Computed values

Task: estimate the r2SCAN meta-GGA result for La3RhAu5In3 (space group P3m1, No. 156).
Answer: G 21 GPa and Young modulus 57 GPa

Q: What does r2SCAN+rVV10 give for Cs2RbInBiAs (space group Ima2, No. 46)?
A: The G is 7 GPa and the Young modulus is 17 GPa.